DFT results

At the HSE06-D3(BJ)//r2SCAN+rVV10 level, the reaction O-InCl2* + H2O → O-InCl(OH)* + HCl (co-reactant's ligand exchange; following O-H* + InCl3 → O-InCl2* + HCl; the grafted In is bonded to one O and one OH of the surface) on hydroxylated rutile SnO$_{2}$ (110) surface with terminal and bridging OH densities of 4.7 and 4.7 nm⁻² respectively (surface cell area 1.29 nm²) (remark: not checked against measurements; other bonds change too; sensitive to the slab's thickness) shows a reaction energy from separated reactants to separated products of 0.65 eV and a product desorption energy of 0.45 eV. At the r2SCAN on r2SCAN+rVV10 geometries level, a free-standing (001) film of 6 cation layers cut from α-PbO2-type (Pbcn) TiO2 (indexed on a 4.5 × 5.5 × 4.9 Å cell, 2×1 cell, with 3 H2O taken up on each face per 50 Å² cell) (remark: the same calculation in r2SCAN+rVV10 missed its lab check) shows a γ$_{surf}$ (mean of both faces, relative to the crystal and free H2O at 0 K) of 0.06 J/m2 and an E$_{ads}$ per H$_{2}$O on the clean slab (negative if exothermic) of -1.295 eV. According to DFT-HSE06, P vacancy point defect near the junction of GaAs(001) and In$_{0.5}$Ga$_{0.5}$P lattice-coherent with it in the plane (d$_{int}$ = 6.3 Å in In$_{0.5}$Ga$_{0.5}$P (interface #1), 1NN shell: 2 Ga, 2 In) (remark: one site in one model; this method missed its lab check) has an isotropic part of the 69Ga hyperfine tensor at the atom with the largest spin, charge state 0 of 1993.0 MHz. According to harmonic transition-state theory on optB88-vdW//rev-vdW-DF2, the reaction CH3CH(CH3)OH* → CH3CH(CH2)OH* + H* on Mo(110) precovered with 3.6 PF3 per nm² (1.12 nm² cell) (remark: the same calculation in rev-vdW-DF2 missed its lab check on clean surfaces' barriers; may be too fast, as any rise to the separated fragments isn't counted) has a 200 °C forward rate constant, log10(k/s⁻¹) of 6.1, a 300 °C forward rate constant, log10(k/s⁻¹) of 7.2 and a 400 °C forward rate constant, log10(k/s⁻¹) of 8.0. At the transition-state theory on r2SCAN on r2SCAN+rVV10 geometries level, one triplet O2 molecule in amorphous-phase ZrO$_{2}$ (remark: not checked against measurements; a learned potential made the glass; the search can miss sites where the gas takes an electron or reacts; for the intact gas, which may also react with the glass; uncertain by an order of magnitude or more; a real film may be far more permeable; in some cells the gas reacts beyond the saddle, or a lower path may be missing, or the gas is partly an ion, which semilocal DFT favours, or some of the gas's spin passes to the glass, or a structure isn't fully relaxed, or the top is approximate, as no saddle converged, or one of the path's saddles is unconfirmed, so the barrier may be too low) shows a common logarithm of the infinite-dilution permeability in mol m⁻¹ s⁻¹ Pa⁻¹ at T = 25 °C (median of 5 supercells) of -90.6, a common logarithm of the infinite-dilution permeability in mol m⁻¹ s⁻¹ Pa⁻¹ at T = 200 °C (median of 5 supercells) of -63.1 and a common logarithm of the infinite-dilution permeability in mol m⁻¹ s⁻¹ Pa⁻¹ at T = 400 °C (median of 5 supercells) of -49.1. At the r2SCAN on r2SCAN+rVV10 geometries level, an F atom (bonded to S, and to Ru of the surface; one of 2 alike) of intact adsorbed SF4 on Ru(0001) with a quarter monolayer of atomic oxygen adsorbed at hcp hollows in a (2×2) arrangement (coverage 0.99 × 10¹⁴ cm⁻²) (remark: at best metastable, as a reacted form is lower; a bond of the surface opens) shows an initial-state Bader charge of F (no core hole) of -0.60 e, a final-state Bader charge of F, including the core-hole charge of -0.01 e, a Bader electrons gained by the adsorbate upon core-hole creation (overestimates the charge transfer) of 0.59 and a range of initial-state F 1s core-level shifts among like atoms (max − min) of 0.29 eV. According to r2SCAN with semicore states, an O atom (bonded to 1 Ga and 3 Zn at 1.94 to 2.06 Å) in amorphous Ga-Zn-O with Ga:Zn = 1:2 (quenched sample no. 3, free of defects) (remark: such values missed their lab check; a learned potential made the glass) has a ¹⁷O C_Q of -2.64 MHz. At the r2SCAN+rVV10 level, the band of the wag of SiH2 bonded to Cl and Ge (one mode per cell) at the reacting site after the step SiH3Cl(g) → SiH2Cl* + H* (at the two atoms of one dimer (bare Si and bare Ge)) on clean Si(001)-(2×1) surface (2.4 nm² supercell) (remark: the product may have lower forms) shows a harmonic frequency of 784 cm-1 and a harmonic wavenumber after deuteration (H → D) of 586 cm-1. According to rev-vdW-DF2, the band of the antisymmetric Si-C stretch of CH3 bonded to Si (mixed with the rock of CH3 bonded to Si; one mode per cell) at the reacting site after the step O-H* + SiMe3(NMe2) → O-SiMe3* + HNMe2 on OH/H-terminated Ge(100)-(2×1) (one of each per dimer, all OH on the same side of the dimer row) (1.3 nm² supercell) (remark: the product may have lower forms) has a bond length averaged over the stretching bonds of 1.873 Å. At the rev-vdW-DF2 level, the reaction Al(Me-amd)I* → Al(Me-amd)* + I* on Al-terminated NiAl(100) (Me-amd: N,N'-dimethylacetamidinate) shows a breaking Al-I bond distance at the TS of 2.95 Å, an imaginary frequency of the transition state (magnitude, rigid slab) of 41 cm-1, a q$_{Bader}$(ads) at the TS of -2.49 e and a ZPE correction to the forward barrier of -0.03 eV. At the r2SCAN+rVV10 level, a single Cu atom adsorbed at the B step edge (triangular microfacet) of Ni(111) (remark: this method missed its lab check on barriers) shows an E$_{a}$ for hopping on the upper terrace of 0.061 eV, an energy barrier for hops parallel to the step, at its lower edge of 0.369 eV, a barrier for adatom descent by rolling over the step edge, from the upper-edge site of 0.625 eV, an excess energy of the hop-down transition state over the terrace-hop transition state of 0.569 eV, a step-edge exchange barrier for downward transport, referenced to the adatom at the upper edge of 0.422 eV and a step-edge (Ehrlich–Schwoebel) barrier for interlayer exchange, descent saddle minus terrace saddle of 0.366 eV. At the RPBE ΔSCF on r2SCAN+rVV10 geometries level, a C atom (in C7H10Pt; bonded to H and 2 C; one of 2 alike) of reacted Pt(MeCp)Me3 (split into C7H10Pt (on Co) and 2 × CH3 (on Co)) on pristine cobalt (0001) substrate (coverage 1.19 × 10¹⁴ cm⁻²) (remark: not checked against measurements; other products may be lower) shows a core-level C 1s binding-energy shift (relative to C bonded to H, 2 C and Pt in gaseous Pt(MeCp)Me3, a mean over 4 such atoms, after adding the adsorbate-free surface's work function) of -1.57 eV.